silicon dangling bond with three oxygen back bonds near the interface between SiO2 and Si(001) (model 4), within non-crystalline SiO2, 3.3 Å from interface no. 1 by HISS (remark: one site in one model; its depth differs with its charge; the same calculation in HSE06 missed its lab check) => Et − Ev (+1/0), Si 0.96 eV
Si dangling bond back-bonded to two Si and one O near the interface of the HfO2/SiO2/Si(001) stack, 0.6 Å below the upper SiO2/Si(001) interface (interface 1), in the Si by HISS (remark: one site in one model; the same calculation in HSE06 failed its lab check) => Et − Ev (+1/0), Si 0.50 eV
H interstitial near the Si3N4–Si(001) interface, 1.3 Å inside a-Si3N4 from interface 2, coordinated by 1 N (q = +1) or 1 Si (q = -1) by TASK (remark: one site in one model; one charge is only metastable; a lower state of another sort isn't counted; the defect moves or rebonds away from this site; the same calculation in HSE06 missed its lab check) => Et − Ev (+1/0), Si 2.30 eV
near-interface O vacancy in HfO2/Si(001), 0.3 Å into the amorphous HfO2 from interface 1, the upper (001) face of Si against HfO2 by HSE06 (remark: one site in one model; a metastable level; a lower structure may be missing; this method missed its lab check) => Et − Ev (+2/+1), Si 0.12 eV
near-interface N vacancy in Si4O5N2/Si(001), d = 2.1 Å from interface 1 into a-Si4O5N2, local coordination 3 × Si by HISS (remark: one site in one model; the defect moves or rebonds away from this site; includes a wider rearrangement of the stack; not converged with the cell's size; the same calculation in HSE06 missed its lab check) => Et − Ev (0/-1), Si 1.29 eV
an O vacancy near the interface of Hf0.5Zr0.5O2/SiO2 on Si(001), 0.1 Å into the amorphous Hf0.5Zr0.5O2 from interface 3, the second interface of SiO2 with Hf0.5Zr0.5O2, at a site bonded to 1 Si + 1 Zr by HSE06 (remark: one site in one model; one charge is only metastable; a lower structure may be missing; this method missed its lab check) => Et − Ev (+2/0), Si -0.18 eV, Ec − E(+2/0), Si 1.31 eV, (+2/0) charge transition level above the VBM of amorphous Hf0.5Zr0.5O2 3.10 eV, E_CBM(a-Hf0.5Zr0.5O2) − ε(+2/0) 2.21 eV, (+2/0) charge transition level above the VBM of amorphous SiO2 3.67 eV, E_CBM(a-SiO2) − ε(+2/0) 3.80 eV